Computed values

ordered AlSb0.75As0.25 (P-43m, no. 215), point defect Pb_{Al}, chemically ordered alloy
functional: DFT-HSE06
r_min(Pb–As), charge state q = +1: 2.73 angstrom
Δr(Pb) from the lattice site, q = +1: 0.07 angstrom